DFT results

Formula & Symmetry & Theory & Result & experimental value \\
\hline
Bi1 O2 & C2/c, No. 15 & r²SCAN+rVV10 & ρ 9.54 g/cm3; decomposition energy ΔE$_d$ (compound minus competing phases) -13 meV per atom; energy of cohesion 3.92 eV atom⁻¹ & - \\
Ga2GeTe4 & P21/m & r²SCAN+rVV10 & ρ 5.64 g/cm3; decomposition energy ΔE$_d$ (compound minus competing phases) 18 meV per atom; energy of cohesion 3.15 eV atom⁻¹; electronic density of states at the Fermi level N(E$_F$) 0.08 per eV per atom & - \\
Ge1 S2 & F222, No. 22 & r2SCAN meta-GGA & ρ 1.49 g/cm3; decomposition energy ΔE$_d$ (compound minus competing phases) 49 meV per atom; energy of cohesion 3.62 eV atom⁻¹ & Ge1 S2 (orthorhombic, Fdd2): density 3.01 g/cm³ (298 K); Ge1 S2 (phase not stated): cohesive energy 3.63 eV per atom (heats of formation) \\
B1 Mn2 Tc1 & Cmcm, No. 63 & r2SCAN meta-GGA & ρ 8.23 g/cm3; decomposition energy ΔE$_d$ (compound minus competing phases) -13 meV per atom; electronic density of states at the Fermi level N(E$_F$) 0.30 per eV per atom & - \\
Cu2 V1 Zn1 & Pmmm, No. 47 & r2SCAN meta-GGA & ρ 8.14 g/cm3; decomposition energy ΔE$_d$ (compound minus competing phases) 18 meV per atom; energy of cohesion 3.53 eV atom⁻¹; electronic density of states at the Fermi level N(E$_F$) 0.51 per eV per atom & - \\
Cd1 I2 O1 & I4/mmm, No. 139 & r²SCAN+rVV10 & ρ 6.18 g/cm3; decomposition energy ΔE$_d$ (compound minus competing phases) 256 meV per atom; energy of cohesion 2.20 eV atom⁻¹; electronic density of states at the Fermi level N(E$_F$) 0.34 per eV per atom & - \\
MnAlB & Cmcm & r2SCAN meta-GGA & ρ 4.89 g/cm3; decomposition energy ΔE$_d$ (compound minus competing phases) 32 meV per atom; energy of cohesion 4.64 eV atom⁻¹; electronic density of states at the Fermi level N(E$_F$) 0.26 per eV per atom & - \\
In1 Sn2 V9 & P4$_2$/mmc, No. 131 & r2SCAN meta-GGA & ρ 7.04 g/cm3; decomposition energy ΔE$_d$ (compound minus competing phases) 17 meV per atom; energy of cohesion 4.34 eV atom⁻¹; electronic density of states at the Fermi level N(E$_F$) 0.64 per eV per atom & - \\